DFT results

At the PBE+D3 level, MgCdZnO3 (Cm, No. 8) shows an E_f of -1.69 eV atom⁻¹. At the DFT (PBEsol) level, Hf3ZrSe8 (Pmm2, No. 25) shows an E_f of -1.05 eV atom⁻¹. According to DFT (PBEsol), Ru4GePb (P-6) (remark: doubtful: it includes the strain energy of another functional's geometry) has an E_f of 0.48 eV atom⁻¹. According to DFT (PBEsol), PbSi2CGe2 (P3m1, No. 156) (remark: doubtful: it includes the strain energy of another functional's geometry) has an E_f of 0.32 eV atom⁻¹.